We ran r2SCAN on PdGa in P2$_{1}$3, #198 (r2SCAN-relaxed structure) and found that its resistivity–mean free path product, constant-λ approximation is 16.1 ×10⁻¹⁶ Ω m².
When V$_{2}$B$_{3}$ in Cmcm, #63 (relaxed using the r2SCAN functional, c the shortest axis and b the longest) is calculated with r2SCAN, the (ρ₀λ)_a, constant mean free path is 10.3 ×10⁻¹⁶ Ω m², the resistivity–mean free path product for transport along b, constant-λ approximation is 13.0 ×10⁻¹⁶ Ω m², the ρλ along the c axis at constant λ is 8.15 ×10⁻¹⁶ Ω m² and the constant-mean-free-path ρλ (harmonic mean over the three principal axes) is 10.1 ×10⁻¹⁶ Ω m².
We ran LAK on Y$_{3}$Ag$_{3}$Ga$_{8}$ in Immm, #71 (r2SCAN-optimized geometry with lattice parameters a < b < c) and found that its (ρ₀λ)_a, constant mean free path is 27.5 ×10⁻¹⁶ Ω m², its resistivity–mean free path product for transport along b, constant-λ approximation is 50.5 ×10⁻¹⁶ Ω m², its ρλ along the c axis at constant λ is 29.1 ×10⁻¹⁶ Ω m² and its constant-mean-free-path ρλ (harmonic mean over the three principal axes) is 33.1 ×10⁻¹⁶ Ω m².
We ran PBEsol on HfSb2 in Pnnm (r2SCAN structure, axes c < a < b) and found that its (ρ₀λ)_a, constant mean free path is 139 ×10⁻¹⁶ Ω m², its resistivity–mean free path product for transport along b, constant-λ approximation is 55.8 ×10⁻¹⁶ Ω m², its ρλ along the c axis at constant λ is 69.6 ×10⁻¹⁶ Ω m² and its constant-mean-free-path ρλ (harmonic mean over the three principal axes) is 76.0 ×10⁻¹⁶ Ω m².
When C14 YOs$_{2}$ (r2SCAN-relaxed structure) is calculated with r2SCAN + SOC, the (ρ₀λ)_a, constant mean free path is 16.7 ×10⁻¹⁶ Ω m², the ρλ along the c axis at constant λ is 8.95 ×10⁻¹⁶ Ω m² and the constant-mean-free-path ρλ (harmonic mean over the three principal axes) is 13.0 ×10⁻¹⁶ Ω m².
We ran LAK on InTaS$_{2}$ in P-6m2, #187 (r2SCAN-relaxed structure) and found that its (ρ₀λ)_a, constant mean free path is 16.8 ×10⁻¹⁶ Ω m², its ρλ along the c axis at constant λ is 39.2 ×10⁻¹⁶ Ω m² and its constant-mean-free-path ρλ (harmonic mean over the three principal axes) is 20.7 ×10⁻¹⁶ Ω m².
When Li2BaMg2Si2 in R-3m (r2SCAN structure) is calculated with r2SCAN + SOC (remark: its Fermi surface is small, so slight doping could change this greatly; it has a gap, or nearly one, in some functional, so may be no metal), the (ρ₀λ)_a, constant mean free path is 281 ×10⁻¹⁶ Ω m², the ρλ along the c axis at constant λ is 308 ×10⁻¹⁶ Ω m² and the constant-mean-free-path ρλ (harmonic mean over the three principal axes) is 289 ×10⁻¹⁶ Ω m².
When Ta$_{6}$Zn$_{7}$ in R-3m, #166 (r2SCAN-relaxed structure) is calculated with r2SCAN, the (ρ₀λ)_a, constant mean free path is 36.8 ×10⁻¹⁶ Ω m², the ρλ along the c axis at constant λ is 22.1 ×10⁻¹⁶ Ω m² and the constant-mean-free-path ρλ (harmonic mean over the three principal axes) is 30.1 ×10⁻¹⁶ Ω m².
We ran HSE06 on BaPt2 in Fd-3m (r2SCAN structure) and found that its resistivity–mean free path product, constant-λ approximation is 29.5 ×10⁻¹⁶ Ω m².
We ran r2SCAN on YRh3Si2 in P6/mmm (r2SCAN structure) and found that its (ρ₀λ)_a, constant mean free path is 38.9 ×10⁻¹⁶ Ω m², its ρλ along the c axis at constant λ is 7.87 ×10⁻¹⁶ Ω m² and its constant-mean-free-path ρλ (harmonic mean over the three principal axes) is 16.8 ×10⁻¹⁶ Ω m².
When hexagonal Ni$_{3}$Sn (r2SCAN-relaxed structure) is calculated with LAK, the (ρ₀λ)_a, constant mean free path is 19.4 ×10⁻¹⁶ Ω m², the ρλ along the c axis at constant λ is 7.62 ×10⁻¹⁶ Ω m² and the constant-mean-free-path ρλ (harmonic mean over the three principal axes) is 12.8 ×10⁻¹⁶ Ω m².
When B2 ScRh in Pm-3m, #221 (r2SCAN-relaxed structure) is calculated with LAK, the resistivity–mean free path product, constant-λ approximation is 19.4 ×10⁻¹⁶ Ω m².
We ran r2SCAN + SOC on LiZnGe in P-6m2, #187 (r2SCAN-relaxed structure) and found that its (ρ₀λ)_a, constant mean free path is 20.2 ×10⁻¹⁶ Ω m², its ρλ along the c axis at constant λ is 52.2 ×10⁻¹⁶ Ω m² and its constant-mean-free-path ρλ (harmonic mean over the three principal axes) is 25.4 ×10⁻¹⁶ Ω m².
When BiRe2O6 in C2/c (r2SCAN structure, axes b < c < a) is calculated with PBEsol, the constant-mean-free-path ρλ (harmonic mean over the three principal axes) is 29.6 ×10⁻¹⁶ Ω m².
We ran r2SCAN + SOC on Pu2C3-type Y$_{2}$C$_{3}$ (r2SCAN-relaxed structure) and found that its resistivity–mean free path product, constant-λ approximation is 55.6 ×10⁻¹⁶ Ω m².
When Os$_{2}$Al$_{3}$ in I4/mmm, #139 is calculated with r2SCAN + SOC (remark: not checked against measurements), the (ρ₀λ)_a, constant mean free path is 12.2 ×10⁻¹⁶ Ω m², the ρλ along the c axis at constant λ is 48.6 ×10⁻¹⁶ Ω m² and the direction-averaged ρ₀λ product (constant mean free path approximation) is 16.3 ×10⁻¹⁶ Ω m².
We ran LAK on LaAl2Ge2 in P-3m1 (r2SCAN structure) and found that its (ρ₀λ)_a, constant mean free path is 13.6 ×10⁻¹⁶ Ω m², its ρλ along the c axis at constant λ is 81.3 ×10⁻¹⁶ Ω m² and its constant-mean-free-path ρλ (harmonic mean over the three principal axes) is 18.9 ×10⁻¹⁶ Ω m².
We ran r2SCAN + SOC on YRu$_{2}$Si$_{2}$ in I4/mmm, #139 (remark: not checked against measurements) and found that its (ρ₀λ)_a, constant mean free path is 16.2 ×10⁻¹⁶ Ω m², its ρλ along the c axis at constant λ is 10.0 ×10⁻¹⁶ Ω m² and its direction-averaged ρ₀λ product (constant mean free path approximation) is 13.4 ×10⁻¹⁶ Ω m².
We ran r2SCAN + SOC on AgCdSb in F-43m, #216 (r2SCAN-relaxed structure) (remark: without dispersion, so weakly bound layers or chains may lie too far apart) and found that its resistivity–mean free path product, constant-λ approximation is 19.7 ×10⁻¹⁶ Ω m².
We ran TASK on Pd$_{2}$Be in I4/mmm, #139 (remark: not checked against measurements) and found that its (ρ₀λ)_a, constant mean free path is 8.89 ×10⁻¹⁶ Ω m², its ρλ along the c axis at constant λ is 9.71 ×10⁻¹⁶ Ω m² and its direction-averaged ρ₀λ product (constant mean free path approximation) is 9.15 ×10⁻¹⁶ Ω m².
When Y2Ni12P7 in P-6 (r2SCAN structure) is calculated with PBEsol, the (ρ₀λ)_a, constant mean free path is 60.2 ×10⁻¹⁶ Ω m², the ρλ along the c axis at constant λ is 14.1 ×10⁻¹⁶ Ω m² and the constant-mean-free-path ρλ (harmonic mean over the three principal axes) is 28.8 ×10⁻¹⁶ Ω m².
We ran HSE06 on perovskite LaPdO3 (structure optimized with r2SCAN, axes chosen so that b > a > c) and found that its (ρ₀λ)_a, constant mean free path is 13.4 ×10⁻¹⁶ Ω m², its resistivity–mean free path product for transport along b, constant-λ approximation is 63.6 ×10⁻¹⁶ Ω m², its ρλ along the c axis at constant λ is 15.3 ×10⁻¹⁶ Ω m² and its constant-mean-free-path ρλ (harmonic mean over the three principal axes) is 19.3 ×10⁻¹⁶ Ω m².
We ran HSE06 on HfRhSn in P-62m (r2SCAN structure) and found that its (ρ₀λ)_a, constant mean free path is 481 ×10⁻¹⁶ Ω m², its ρλ along the c axis at constant λ is 10.2 ×10⁻¹⁶ Ω m² and its constant-mean-free-path ρλ (harmonic mean over the three principal axes) is 29.5 ×10⁻¹⁶ Ω m².
When CaNiGeH in P4/nmm, #129 (r2SCAN-relaxed structure) is calculated with LAK, the (ρ₀λ)_a, constant mean free path is 10.7 ×10⁻¹⁶ Ω m², the ρλ along the c axis at constant λ is 161 ×10⁻¹⁶ Ω m² and the constant-mean-free-path ρλ (harmonic mean over the three principal axes) is 15.5 ×10⁻¹⁶ Ω m².
When CaCu5-type SrCu$_{5}$ is calculated with TASK (remark: not checked against measurements), the (ρ₀λ)_a, constant mean free path is 15.6 ×10⁻¹⁶ Ω m², the ρλ along the c axis at constant λ is 7.02 ×10⁻¹⁶ Ω m² and the direction-averaged ρ₀λ product (constant mean free path approximation) is 11.1 ×10⁻¹⁶ Ω m².
We ran r2SCAN + SOC on Cu$_{2}$HfIn in Fm-3m, #225 (r2SCAN-relaxed structure) and found that its resistivity–mean free path product, constant-λ approximation is 12.6 ×10⁻¹⁶ Ω m².
We ran LAK on In$_{3}$S$_{4}$ in Fd-3m, #227 (r2SCAN-relaxed structure) and found that its resistivity–mean free path product, constant-λ approximation is 23.8 ×10⁻¹⁶ Ω m².
We ran LAK on NbIrSi in Pnma, #62 (r²SCAN geometry, b < a < c setting) and found that its (ρ₀λ)_a, constant mean free path is 51.2 ×10⁻¹⁶ Ω m², its resistivity–mean free path product for transport along b, constant-λ approximation is 38.4 ×10⁻¹⁶ Ω m², its ρλ along the c axis at constant λ is 59.2 ×10⁻¹⁶ Ω m² and its constant-mean-free-path ρλ (harmonic mean over the three principal axes) is 48.0 ×10⁻¹⁶ Ω m².
When Pt$_{5}$CdAs in P4/mmm, #123 (r2SCAN-relaxed structure) is calculated with HSE06, the (ρ₀λ)_a, constant mean free path is 15.7 ×10⁻¹⁶ Ω m², the ρλ along the c axis at constant λ is 17.8 ×10⁻¹⁶ Ω m² and the constant-mean-free-path ρλ (harmonic mean over the three principal axes) is 16.3 ×10⁻¹⁶ Ω m².
We ran r2SCAN on CsCl-type CaTl (r2SCAN-relaxed structure) and found that its resistivity–mean free path product, constant-λ approximation is 11.7 ×10⁻¹⁶ Ω m².
When PtIn2 in Fm-3m (r2SCAN structure) is calculated with PBEsol, the resistivity–mean free path product, constant-λ approximation is 9.50 ×10⁻¹⁶ Ω m².
We ran r2SCAN on Tl in P63/mmc (r2SCAN structure) and found that its (ρ₀λ)_a, constant mean free path is 13.2 ×10⁻¹⁶ Ω m², its ρλ along the c axis at constant λ is 8.85 ×10⁻¹⁶ Ω m² and its constant-mean-free-path ρλ (harmonic mean over the three principal axes) is 11.3 ×10⁻¹⁶ Ω m².